At the r²SCAN level, NaLiBeF4 [Pnma] shows a volume of 10.8 A^3/atom.

According to r2SCAN+rVV10, KNa<sub>2</sub>Tl<sub>3</sub>Br<sub>6</sub> [C2/m] has an energy above the convex hull of 32 meV/atom, an atomisation energy per atom of 2.97 eV atom⁻¹, a calculated density of 5.06 g/cm3 and a formation energy E<sub>f</sub> calculated with spin–orbit coupling (SOC) of -1.332 eV atom⁻¹.

At the r2SCAN+U level, RbKMnO4 [Pnma] shows a N<sub>V</sub> (300 K) of 2.3e+20 per cm³, a ΔE to next VB (same spin) of 0.00 eV and a magnitude of the VBM offset between spin channels of 1.54 eV.

At the r2SCAN+rVV10 level, magnesium thioaluminate [R-3m] shows an Al 3p orbital occupancy per atom of 1.6, a S 3p orbital occupancy per atom of 4.9 and an occupied S 3p band centre relative to the VBM of -2.88 eV.